Ga3 In5 Se8 (space group Pm), cell parameters taken from In₅Ga₃S₈ by HSE06 hybrid DFT => theoretical smallest direct gap 1.734 eV, directionally averaged hole effective mass (harmonic mean) 1.222 m_0
Ba2 Ca1 Sb2 (space group P-3m1) by EV93 => theoretical smallest direct gap 0.919 eV
Pb2Cd2SnSe5 (space group P-1), at 3 GPa by HSE12s => theoretical smallest direct gap 1.349 eV
pseudobrookite MgTi₂O₅ by GFN1-xTB (tight binding) => theoretical smallest direct gap 1.813 eV [experiment: band gap = 3.6 eV (298 K)]
ScAgP2Se6 (space group P-31c) by r²SCAN+D3(BJ) => theoretical smallest direct gap 1.819 eV
C1 Ge1 Si6 Sn4 (space group P1), -1.5% equibiaxial strain in (010), other strain components zero by HSE06 hybrid DFT => theoretical smallest direct gap 0.350 eV
Bi2 Te3 (space group C2) by rev-vdW-DF2 => theoretical smallest direct gap 0.246 eV [experiment: Bi2 Te3 (R-3m): smallest direct gap = 0.18 eV]
Hg3 S7 Se1 Zn5 (space group P3m1) by r2SCAN meta-GGA => theoretical smallest direct gap 0.634 eV